We ran vdW-DF3-opt2 on a (001)-oriented surface of BaRh4Sn6 in I-42m (t_film = 4.8 Å) (remark: doubtful: it includes the strain energy of another functional's geometry) and found that its γ_surf is 1.11 J/m^2.
We ran HSE06 on Mn substituting for Ta (site 3 of 4) in Ta4V2C3 in P3m1 (1 in 16) (remark: doubtful) and found that its total magnetization of the cell is 3.252 μ_B.